crystal & symmetry & case & functional & remark & result \\
\hline
Fe7Sn7F34 & C2/m & on the lattice of Fe7Pb7F34 & r2SCAN+rVV10 & doubtful: the gap is so narrow that the bands may be crossed or inverted & calculated band gap 0.14 eV \\
cubic MoCo4Pt & F-43m & - & TM & doubtful & magnetic moment per atom 0.88 Bohr magnetons per atom \\
Nb8CuNi3 & C2/m & - & DFT (r2SCAN) & - & ρ 8.780 g/cm3; average distance from each atom to its closest neighbor 2.627 Å; a-axis length 8.395 Å; lattice constant b 7.053 Å; c lattice constant 6.620 Å; ∠(a, c) of the conventional cell 108.5 ° \\
monoclinic Au3Ni4 & C2/m & no spin & AM05 & - & density of states within about 0.4 eV of the Fermi energy 1.988 states/eV per atom \\
monoclinic Pt2Ni3Al5 & C2/m & +3% biaxial strain in the (001) plane & PET-OMAD-S (machine-learned potential) & - & E_strained − E_unstrained 19.00 meV/atom; average in-plane normal stress (+ tensile, − compressive) 7.369 GPa \\
orthorhombic sodium thioarsenate & Pmn21 & - & PET-MAD-S 1.6 (machine-learned potential) & - & G_VRH 5.44 GPa; Young's modulus (Voigt–Reuss–Hill average) 15.23 GPa; ν_H 0.401; longitudinal sound speed in the polycrystalline material 3.957 km/s; v_t (polycrystal) 1.612 km/s; elastic Debye temperature θ_D 181.1 K \\
orthorhombic Sc3Hf2TaCo6 & Cmmm & - & optB88-vdW & - & magnetic moment per atom 0.32 Bohr magnetons per atom \\
orthorhombic FeAg3F7 & Cmmm & +3.6% shear strain between [100] and [001] & DFT (PBEsol) & - & optical reflectivity at a wavelength of 589 nm 1.752 %; refractive index at 589 nm 1.197; extinction coefficient k at 589 nm 0.216; refractive index at 193 nm 1.613; extinction coefficient k at 193 nm 0.478 \\
Mg2LuSbO6 & R3 & - & LAK & doubtful: the cell isn't fully relaxed & ΔE_f -2.85 eV per atom \\
monoclinic Hf3Mn2Co2 & C2/m & - & DFT (PBEsol) & - & density of states within about 0.2 eV of the Fermi energy 0.958 states/eV per atom; spin polarization around the Fermi energy -14.00 %; largest on-site spin moment 3.139 Bohr magnetons \\
Cu8Pb & I4/mmm & - & DFT (PBEsol) & - & volume per atom 12.9 Å3/atom \\
Sr2CuWO6 & C2/m & - & DFT (r2SCAN) & - & calculated band gap 0.52 eV \\